{"formula": "SnNi₂SeS₃", "sg": "Amm2", "xc": "DFT-r2SCAN", "formation energy from the elements [eV atom⁻¹]": -0.41}